Calculated properties

Within r²SCAN, zincblende titanium carbide(110) (6.7 Å film) is found to have an E_vac − E_CBM of 3.3 eV.